Task: estimate the r2SCAN result for FeCoGeSi (P21).
Answer: g(E_F) 0.30 per eV per atom